First-principles data

Nb2Fe3Sn2 (R3m) by DFT-r2SCAN => mean electron mass 0.40 m_e
ScAl2N3 (Amm2) by HLE16 => mean electron mass 0.91 m_e
Na2PbI4 (Imma) by DFT-PBEsol => mean electron mass 0.18 m_e
CSe2 (Pbcn) by rev-vdW-DF2 (remark: doubtful) => mean electron mass 1.04 m_e
ordered Mg0.4Cd0.4Zn0.2Te (Imm2) by vdW-DF-cx => mean electron mass 0.11 m_e
C4H12I4N2 (P-1) by HISS => mean electron mass 1.41 m_e
C4H5BrN2O (P-1), -3% biaxial strain in the (001) plane, other dimensions held by rVV10 (remark: doubtful) => mean electron mass 3.16 m_e
CS2 (P4_2/mnm), +2.25% biaxial strain in the (001) plane, other dimensions held by r²SCAN+rVV10 (remark: doubtful) => mean electron mass 1.49 m_e
Bi3NbO7 (C222_1) by DFT-r2SCAN => mean electron mass 0.65 m_e
ZnSb2O6 (C2/m), at 15 GPa by DFT-HSE06 => mean electron mass 0.28 m_e
GaAsO4 (P2_1/c), on the lattice of ScAsO4 by TASK => mean electron mass 0.23 m_e
Li2BaSiO4 (I-42m), +1% biaxial strain in the (100) plane by DFT-HSE06 => mean electron mass 0.51 m_e
LiAgNaTaTe4 (P222) by DFT-r2SCAN (remark: doubtful) => mean electron mass 1.00 m_e
CaRhO6Br (P312), on the lattice of SrRhO6Br by DFT-PBEsol (remark: doubtful: two programs disagree under PBEsol) => mean electron mass 1.75 m_e
InGaZnO4 (R3m) by PBEsol+D3 => mean electron mass 0.19 m_e; vs measured: InGaZnO4 (amorphous): electron mass = 0.34 m_e
S (C2/c), +4.5% shear strain between [010] and [001] by HSE06+D3 => mean electron mass 0.53 m_e
C2H6Zn (P21/c) by r²SCAN+D4 => mean electron mass 1.09 m_e
CH3F (P2_1/c), at 4 GPa by rVV10 (remark: doubtful: the cells may differ in a second way, such as a distortion that only some of them made, so their differences needn't come from the stated change) => mean electron mass 0.96 m_e
BaSrMnO4 (I4mm) by DFT-r2SCAN (remark: doubtful) => mean electron mass 0.40 m_e
hexagonal SrNiO3, +1.6% biaxial strain in the (11-20) plane by r²SCAN+SOC (remark: doubtful) => mean electron mass 1.42 m_e
Cl (Pbca), at 4 GPa by r²SCAN+rVV10 => mean electron mass 0.94 m_e
CsGeBiI6 (P312) by MS0 => mean electron mass 0.71 m_e
Sn2TiO4 (P4_2/mbc), +1.5% uniaxial strain along [110] by DFT-r2SCAN => mean electron mass 1.31 m_e
AgScSe2 (P3m1), on the lattice of AgAlSe2 by DFT (LDA) => mean electron mass 0.58 m_e
NaAu3ZrTe4 (P-42m), -3.6% biaxial strain in the (100) plane, other dimensions held by DFT (LDA) => mean electron mass 0.36 m_e
KLi2IrH6 (P-3m1) by DFT (LDA) => mean electron mass 0.53 m_e
Zn3Al2S5Se (R3) by DFT-PBEsol => mean electron mass 0.21 m_e
ScGa2YN4 (Pmm2) by r²SCAN+rVV10 => mean electron mass 0.26 m_e
C12H8AgN5Se3 (C2) by vdW-DF (remark: doubtful) => mean electron mass 0.66 m_e
Li5AgO4 (C2/m) by TM => mean electron mass 0.97 m_e
zinc-blende BeS (F-43m), -2% biaxial strain in the (001) plane by PBEsol+D3(BJ) => mean electron mass 0.35 m_e
C6H4BCl3N2Se (C2/m), at 4.5 GPa by TASK => mean electron mass 2.33 m_e